Within r2SCAN+SOC, a (110)-oriented surface of As2 Pd8 Pt1 (space group C2/m) (11.5 Å thin film) is found to have a work function of 4.68 eV.

A (110)-oriented surface of Ga1 Mn1 Ni1 Rh1 (space group F-43m) (6.2 Å thin film) was studied in hybrid DFT (HSE06), where its work function equals 4.35 eV.